First-principles data

According to r²SCAN+D3(BJ), ordered ZnS0.5Te0.5 (R3m) has a volume per atom of 23.5 Å3/atom.